DFT results

With PBEsol+DMFT, we obtain for Ni4ZnO5(001) surface (Immm) (film 21.9 angstroms in thickness) (remark: not the ground state) a largest long-lived d-shell local moment in the paramagnetic state of 1.907 μ_B and a maximum equal-time d-shell moment of 1.933 μ_B.

Calculations on Ca2In2Bi3(001) surface (C2/m) (film 10.5 angstroms in thickness) with HSE06 (remark: doubtful: it includes the strain energy of another functional's geometry) yield a surface energy σ of 0.46 J m-2.

With PET-MAD-S 1.6 (machine-learned potential), we obtain for La2AgSi(010) surface (P2_1/m) (film 6.6 angstroms in thickness) a surface energy σ of 0.99 J m-2.

Calculations on a neutral vanadium-on-Ti antisite in TiV2Ru (F-43m) (supercell of 32 atoms) with MGGAC yield a density of states within about 0.4 eV of the Fermi energy of 1.127 states/eV per atom.